Calculated properties

the Zr-Ta-In compound Zr2TaIn [P4/mmm] was studied in PBEsol, where its elastic constant C13 equals 98.92 GPa, its elastic constant C33 equals 136.9 GPa, its elastic constant C44 equals 70.40 GPa, its Drude plasma energy (mean over directions) equals 4.350 eV, its Drude plasma energy (in the basal plane) equals 4.926 eV and its Drude plasma energy (along c) equals 2.867 eV. the Mo-Co compound MoCo8 [I4/mmm] was studied in PBEsol, where its elastic constant C13 equals 204.0 GPa, its elastic constant C33 equals 350.1 GPa, its elastic constant C44 equals 175.6 GPa, its largest spin moment on one atom equals 1.296 μB, its Poisson's ratio (Hill average) equals 0.289 and its longitudinal speed of sound in a polycrystal equals 6.506 km/s. FrLuS2 (francium lutetium sulfide) [P63/mmc] was studied in PBEsol, where its elastic constant C13 equals 26.36 GPa, its elastic constant C33 equals 100.9 GPa, its elastic constant C44 equals 26.59 GPa, its Poisson's ratio (Hill average) equals 0.248, its longitudinal speed of sound in a polycrystal equals 3.504 km/s and its transverse speed of sound in a polycrystal equals 2.028 km/s. Within PBEsol, Rb2MgCl2Br2 [I4/mmm] is found to have an elastic constant C13 of 10.29 GPa, an elastic constant C33 of 35.95 GPa, an elastic constant C44 of 5.20 GPa, a Poisson's ratio (Hill average) of 0.296, a longitudinal speed of sound in a polycrystal of 3.171 km/s and a transverse speed of sound in a polycrystal of 1.706 km/s. Within PBEsol, CsYSeTe [R3m] is found to have an elastic constant C13 of 21.48 GPa, an elastic constant C33 of 66.41 GPa, an elastic constant C44 of 22.37 GPa, a Poisson's ratio (Hill average) of 0.252, a longitudinal speed of sound in a polycrystal of 3.422 km/s and a transverse speed of sound in a polycrystal of 1.970 km/s. the W-Co compound WCo8 [I4/mmm] was studied in PBEsol, where its elastic constant C13 equals 210.7 GPa, its elastic constant C33 equals 360.5 GPa, its elastic constant C44 equals 180.5 GPa, its largest spin moment on one atom equals 1.280 μB, its Poisson's ratio (Hill average) equals 0.290 and its longitudinal speed of sound in a polycrystal equals 6.148 km/s. the Ta-Nb-Pd-Ni compound TaNbPdNi [P4mm] was studied in PBEsol, where its elastic constant C13 equals 173.5 GPa, its elastic constant C33 equals 301.4 GPa, its elastic constant C44 equals 103.7 GPa, its Drude plasma energy (mean over directions) equals 4.515 eV, its Drude plasma energy (in the basal plane) equals 4.775 eV and its Drude plasma energy (along c) equals 3.944 eV. HgGa4P4S [R3m] was studied in PBEsol, where its elastic constant C13 equals 43.42 GPa, its elastic constant C33 equals 169.1 GPa, its elastic constant C44 equals 38.42 GPa, its Poisson's ratio (Hill average) equals 0.268, its longitudinal speed of sound in a polycrystal equals 5.244 km/s and its transverse speed of sound in a polycrystal equals 2.954 km/s.